First-principles data

Crystal  Space group  System  Theory  Remark  Result
Fe7Sc(PO4)8  P1  -  r²SCAN+U  the magnetic order is undecided  largest atomic magnetic moment 3.86 μ_B; Js 0.08 T; energy of the lowest non-ferromagnetic order relative to the ferromagnetic state -15 meV per magnetic atom
Ni15BeSi24  P3m1  -  r2SCAN  -  formation enthalpy -0.4 eV atom⁻¹
Sc2SnTe4  R-3m  -  r2SCAN  -  theoretical density 5.37 g/cm3; energy above the lowest-energy combination of other phases 70 meV per atom; cohesive energy (E_coh) 3.95 eV atom⁻¹
NiRh2O4  I41md  -  r²SCAN+U  -  largest atomic magnetic moment 1.63 μ_B; Js 0.00 T; energy of the lowest non-ferromagnetic order relative to the ferromagnetic state -1 meV per magnetic atom
MgHf3N4(100) surface  Pm-3m  -  r2SCAN  on the MgHfN2 side of (100), O next to Hf, H to N  adsorption energy ΔE_ads of H2O dissociated into neighboring fragments, calculated with r2SCAN -1.44 eV
LaPdGe2  Cmcm  -  r2SCAN  -  smallest principal plasma frequency 2.89 eV; largest principal plasma frequency 4.90 eV; ωp,a 4.90 eV; ωp,b 2.89 eV; plasma frequency ωp along c 4.69 eV; rms group velocity of electrons at the Fermi energy 6.57 10⁵ m/s
TlErTe2  R-3m  atoms: as cut  G₀W₀@r²SCAN  4f levels left out  calculated Eg (G0W0) 1.45 eV
RbCrF4  Pbcm  -  r²SCAN+U  -  magnetic moment per atom 0.0 μB per atom